DFT results

clean (100) surface of TiN, tricarbonyl(trimethylenemethane)ruthenium adsorbed on a full inhibitor layer of isopropanol (bound by iPrOH → C3H7O* + ½ H2; 5.0 per nm²), 1.78 nm² periodic slab model / r²SCAN+rVV10 / minimum interatomic distance between C of the adsorbed molecule and H of the inhibitor layer: 2.78 angstrom / height of the precursor Ru atom above the topmost heavy atom of the undisturbed layer: 3.3 angstrom / net Bader charge on the adsorbed molecule: -0.01 e
amorphous HfO<sub>2</sub> with 6.7×10¹⁴ OH/cm², tetrakis(dimethylamido)hafnium adsorbed on a full inhibitor layer of benzoic acid (bound by PhCOOH + OH* → C7H5O2* + H2O; 5.0 per nm²), less one molecule per cell,, 1.19 nm² periodic slab model / r²SCAN+rVV10 (remark: not checked against measurements; one patch of a glass that a learned potential made) / energy of molecular adsorption, with negative values meaning bound: -0.76 eV
amorphous SiO<sub>2</sub> with 4.1×10¹⁴ OH/cm², reaction O-H* + Ru(EtCp)2 → O-Ru(EtCp)* + EtCpH (Ru(EtCp)2 = bis(ethylcyclopentadienyl)ruthenium) at a full inhibitor layer of (dimethylamino)dimethyl(3,3,3-trifluoropropyl)silane (bound by SiMe2(C2H4CF3)(NMe2) + H* → SiC5H10F3* + C2H7N; 2.1 per nm²), cell footprint 1.45 nm², gas pressure set to 10 Pa / transition-state theory on ωB97M-V//r²SCAN+rVV10 (remark: not checked against measurements; one patch of a glass that a learned potential made; the separated products may be too high; the slab has a lower form; with estimated vibrations) / Arrhenius-form activation energy for release of the gaseous product from the surface at 250 °C: 0.90 eV / log10 k<sub>des</sub> (k<sub>des</sub> in s⁻¹) for the gaseous product at 250 °C: 11.8
bare (111) face of copper, reaction Co(CO)3(NO) → Co(CO)2(NO)* + CO* at a full inhibitor layer of aniline (bound by aniline → C6H6N* + ½ H2; 5.4 per nm²), 1.48 nm² periodic slab model / r²SCAN+rVV10 (remark: not checked against measurements; a surface atom is drawn up, over an unknown barrier; an unconfirmed saddle) / apparent activation energy relative to the separated reactants: 2.24 eV / activation barrier from the adsorbed state: 2.53 eV / ΔE<sub>TS</sub>, inhibited minus uninhibited surface, each at its best site: 3.15 eV